Calculated properties

compound & system & theory & remark & ΔE vs. bulk α phase (R-3c) + free H2O at 0 K [meV per cation] & relative energy of the source crystal with respect to bulk corundum-type α (R-3c) [meV per cation] \\
\hline
a free-standing (010) film of 10 cation layers cut from θ (C2/m) Al2O3 & indexed on a 11.8 × 2.9 × 5.6 Å cell, with 3 H2O taken up on each face per 64 Å² cell & r2SCAN+rVV10 & not checked against measurements & 201.8 & 76.9 \\